Calculated properties

LaScGa2 (P4/mmm), -0.5% uniaxial strain along [001] by HISS => mean density of states in a window of roughly ±0.2 eV centred on E<sub>F</sub> 0.440 states/eV per atom, mean Fermi velocity ⟨v<sub>F</sub>⟩ 5.276 10⁵ m/s
CaCd5 (P6/mmm) by DFT (PBEsol) => mean density of states in a window of roughly ±0.2 eV centred on E<sub>F</sub> 0.375 states/eV per atom, intraband plasma frequency ω<sub>p</sub> (isotropic average) 5.666 eV, in-plane Drude plasma frequency 5.355 eV, Drude ħω_p (c-axis component) 6.243 eV, mean ρ<sub>0</sub> × λ over crystal directions 14.29 10⁻¹⁶ Ω m², ρ<sub>0λ</sub> within the basal plane 15.01 10⁻¹⁶ Ω m²